First-principles data

| crystal | case | method | remark | log10 of the reactive uptake coefficient at 300 °C, excluding site blocking by the layer |
|---|---|---|---|---|
| the reaction Ru(PhEt)(chd)* → Ru(cyclo[CH2CHCHCHCHCH])(PhEt)* + H* on Ru(0001) precovered with 7.5 CO per nm² | 1.59 nm² cell, PhEt: ethylbenzene, chd: 1,3-cyclohexadiene | harmonic transition-state theory on optB88-vdW//rev-vdW-DF2 | the same calculation in rev-vdW-DF2 missed its lab check on clean surfaces' barriers; any barrier to entering the layer is left out; may be too fast, as any rise to the separated fragments isn't counted | 0.0 |